- 4H-SiC [P6₃mc, No. 186], carbon-site fluorine paired with silicon-site titanium, 4H polytype, charge +3, C1 symmetry, atom: the defect's F, with 3 Si and 1 Ti as neighbours: r2SCAN Einstein wavenumber ν̃_E in the stiffest direction with the remaining atoms held fixed 400 1/cm, Einstein wavenumber along the intermediate principal axis (all other atoms fixed) 230 1/cm, Einstein wavenumber along the softest principal axis (all other atoms fixed) 208 1/cm
- alpha-quartz SiO₂, oxygen-site carbon paired with silicon-site germanium, charge -1, C1 symmetry, atom: the defect's C, with 1 Si and 1 Ge as neighbours: r2SCAN Einstein wavenumber ν̃_E in the stiffest direction with the remaining atoms held fixed 960 1/cm, Einstein wavenumber along the intermediate principal axis (all other atoms fixed) 525 1/cm, Einstein wavenumber along the softest principal axis (all other atoms fixed) 288 1/cm
- o-HfO₂ [Pca2₁, No. 29], hafnium-site silicon paired with hydrogen in an interstitial position, charge -1, C1 symmetry, atom: the defect's H, with 1 Si as neighbours: r2SCAN Einstein wavenumber ν̃_E in the stiffest direction with the remaining atoms held fixed 2699 1/cm, Einstein wavenumber along the intermediate principal axis (all other atoms fixed) 937 1/cm, Einstein wavenumber along the softest principal axis (all other atoms fixed) 892 1/cm
- diamond cubic Si [Fd3̄m, No. 227], substitutional boron dopant paired with a substitutional nitrogen dopant, charge -1, C3v symmetry, atom: the defect's N, with 3 Si as neighbours: r2SCAN Einstein wavenumber ν̃_E in the stiffest direction with the remaining atoms held fixed 610 1/cm, Einstein wavenumber along the intermediate principal axis (all other atoms fixed) 606 1/cm, Einstein wavenumber along the softest principal axis (all other atoms fixed) 327 1/cm